{"formula": "F⁻ formation from CF₃CH=CHCF₃ by gas-phase DEA with CF₃CHCHCF₂ as the neutral co-product", "case": "parent molecule: (E)-1,1,1,4,4,4-hexafluoro-2-butene", "xc": "B2GP-PLYP-D3(BJ)//ωB97X-D3(BJ)", "remark": "not checked against measurements", "minimum energy thermochemically required for the reaction at 0 K [eV]": 1.40}
{"formula": "loss of O⁻ from ReOF on gas-phase electron attachment to leave neutral ReF", "xc": "B2GP-PLYP-D3(BJ)//ωB97X-D3(BJ)", "remark": "not checked against measurements; a ground state's spin is unsure", "minimum energy thermochemically required for the reaction at 0 K [eV]": 5.44}
{"formula": "gas-phase dissociative electron attachment e⁻ + MnMe(CO)2 → MnMe(CO)⁻ + CO", "xc": "ωB97M-V//ωB97X-D3(BJ)", "remark": "not checked against measurements; spin-contaminated", "minimum energy thermochemically required for the reaction at 0 K [eV]": -0.23}
{"formula": "gas-phase dissociative ionization e⁻ + BCl2(acac) → BCl2⁺ + acac + 2 e⁻", "case": "acac: acetylacetonato", "xc": "B2GP-PLYP-D3(BJ)//ωB97X-D3(BJ)", "remark": "not checked against measurements", "minimum energy thermochemically required for the reaction at 0 K [eV]": 13.08}
{"formula": "loss of Cl⁻ from AlHCl on gas-phase electron attachment to leave neutral AlH", "xc": "r2SCAN-D4//ωB97X-D3(BJ)", "remark": "not checked against measurements", "minimum energy thermochemically required for the reaction at 0 K [eV]": 0.42}
{"formula": "gas-phase dissociative ionization e⁻ + AuMe3 → AuMe2⁺ + CH3 + 2 e⁻", "xc": "PBE0-D3(BJ)//ωB97X-D3(BJ)", "remark": "not checked against measurements", "minimum energy thermochemically required for the reaction at 0 K [eV]": 9.09}
{"formula": "IrF₃⁻ + F dissociation channel of electron attachment to an isolated IrF₄ molecule", "xc": "r2SCAN-D4//ωB97X-D3(BJ)", "remark": "not checked against measurements; a ground state's spin is unsure", "minimum energy thermochemically required for the reaction at 0 K [eV]": 1.51}
{"formula": "gas-phase dissociative electron attachment e⁻ + Co(MeCp) → Co⁻ + MeCp", "xc": "CCSD(T)//ωB97X-D3(BJ)", "remark": "not checked against measurements", "minimum energy thermochemically required for the reaction at 0 K [eV]": 2.26}
{"formula": "loss of Cl⁻ from InCl₃(CO) on gas-phase electron attachment to leave neutral InCl₂(CO)", "xc": "PBE0-D3(BJ)//ωB97X-D3(BJ)", "remark": "not checked against measurements", "minimum energy thermochemically required for the reaction at 0 K [eV]": 0.23}
{"formula": "Cl-atom loss on electron ionization of gaseous SiCl₂(OSiH₃) (products: SiCl(OSiH₃)⁺ + Cl + 2 e⁻)", "xc": "r2SCAN-D4//ωB97X-D3(BJ)", "remark": "not checked against measurements", "minimum energy thermochemically required for the reaction at 0 K [eV]": 11.91}
{"formula": "gas-phase dissociative ionization e⁻ + ZrCpF3 → ZrF3⁺ + Cp + 2 e⁻", "xc": "ωB97M-V//ωB97X-D3(BJ)", "remark": "not checked against measurements", "minimum energy thermochemically required for the reaction at 0 K [eV]": 12.08}
{"formula": "F⁺ fragment ion production via e⁻ + MoFCl₂ → MoCl₂ + F⁺ + 2e⁻ in the gas phase", "xc": "ωB97M-V//ωB97X-D3(BJ)", "remark": "not checked against measurements", "minimum energy thermochemically required for the reaction at 0 K [eV]": 22.64}
{"formula": "the gas-phase dissociative ionization e⁻ + InMe3(NMe3) → InMe2(NMe3) + CH3⁺ + 2 e⁻", "xc": "ωB97M-V//ωB97X-D3(BJ)", "remark": "not checked against measurements", "minimum energy thermochemically required for the reaction at 0 K [eV]": 12.63}
{"formula": "the gas-phase dissociative electron attachment e⁻ + P(tBu)Cl2 → PCl2⁻ + tBu", "xc": "B2GP-PLYP-D3(BJ)//ωB97X-D3(BJ)", "remark": "not checked against measurements", "minimum energy thermochemically required for the reaction at 0 K [eV]": 1.20}
{"formula": "gas-phase dissociative ionization e⁻ + MgCl(NHMe) → Mg(NHMe) + Cl⁺ + 2 e⁻", "xc": "r2SCAN-D4//ωB97X-D3(BJ)", "remark": "not checked against measurements", "minimum energy thermochemically required for the reaction at 0 K [eV]": 17.79}
{"formula": "gas-phase dissociative ionization e⁻ + Ti(MeCp)Cl3 → Ti(MeCp)Cl2 + Cl⁺ + 2 e⁻", "xc": "PBE0-D3(BJ)//ωB97X-D3(BJ)", "remark": "not checked against measurements", "minimum energy thermochemically required for the reaction at 0 K [eV]": 16.56}